DFT results

HSE06 with spin-orbit coupling where it matters, at 300 K predicts that BeGeP2 in I-42d has a HSE06 density-of-states hole mass m_dh of 0.62 mₑ.
HSE gives CuAs2 in P21/c a theoretical E_g (direct) of 1.20 eV and a theoretical E_g (with SOC) of 1.08 eV.